First-principles data

Compound  Space group  System  Method  Remark  Result  lab value
A15 Mo3Si  Pm-3n  +1.5% (001) biaxial strain  rMS-RPBEl  doubtful  electronic density of states near the Fermi level (within about 0.2 eV) 0.498 states/eV per atom  -
Cu2YBaSi2  P-3m1  in the BaYCu2Ge2 lattice  PBEsol  -  electronic density of states near the Fermi level (within about 0.2 eV) 0.419 states/eV per atom  -
FeLa2MgSe6  R-3  -  HSE06  -  electronic density of states near the Fermi level (within about 0.2 eV) 0.170 states/eV per atom; degree of spin polarisation around E_F -8.51 %; largest on-site spin moment 1.331 μB  -
Ge3SiC2  Imm2  at 5 GPa  HSE06  -  electronic density of states near the Fermi level (within about 0.2 eV) 0.159 states/eV per atom  -
CuAu3  I4/mmm  -  r2SCAN  -  electronic density of states near the Fermi level (within about 0.2 eV) 0.262 states/eV per atom; avg. Fermi velocity v_F 11.98 10⁵ m/s; isotropic shear modulus μ (Hill approximation) 17.17 GPa; E_VRH 49.67 GPa; relative energy E_rel (reference: Pm-3m structure) 4.03 meV atom⁻¹; Poisson's ratio ν_H in the Hill approximation 0.447  -
Ir4FeSr2Ge3  P-4m2  -  PBEsol  -  electronic density of states near the Fermi level (within about 0.2 eV) 0.579 states/eV per atom; degree of spin polarisation around E_F -33.72 %; largest on-site spin moment 2.734 μB  -
FeAs  I41md  -  rev-vdW-DF2  -  electronic density of states near the Fermi level (within about 0.2 eV) 0.527 states/eV per atom; avg. Fermi velocity v_F 3.285 10⁵ m/s; degree of spin polarisation around E_F -12.86 %; largest on-site spin moment 1.392 μB  FeAs (MnP type, Pnma): ordered moment = 0.5 μB (for Fe, double-helical magnetic order)
Co3Sn2AgIn2  R3m  -  r2SCAN  -  electronic density of states near the Fermi level (within about 0.2 eV) 0.617 states/eV per atom; degree of spin polarisation around E_F -35.64 %; largest on-site spin moment 1.347 μB  -
CsCl-type CoSi  Pm-3m  uniaxial [111] strain of +1%, laterally clamped  PBEsol+SOC  -  electronic density of states near the Fermi level (within about 0.2 eV) 0.902 states/eV per atom; largest on-site spin moment 0.486 μB; max. abs. orbital moment on a single atom 0.012 μB  -
YbMnIn5  P4/mmm  -  v2-sregTM  4f moments left out  electronic density of states near the Fermi level (within about 0.2 eV) 0.458 states/eV per atom; largest on-site spin moment 3.366 μB  -
RePd5  Cmmm  -1.2% biaxial strain in the (001) plane  PBEsol  -  electronic density of states near the Fermi level (within about 0.2 eV) 0.934 states/eV per atom; ΔE vs. the undeformed cell 4.307 meV atom⁻¹; average of the two in-plane principal stresses (tension taken as positive) -3.995 GPa  -
Al5Ni4Co  P3m1  at 4 gigapascals  r2SCAN  -  electronic density of states near the Fermi level (within about 0.2 eV) 0.565 states/eV per atom; degree of spin polarisation around E_F -25.51 %; largest on-site spin moment 1.532 μB  -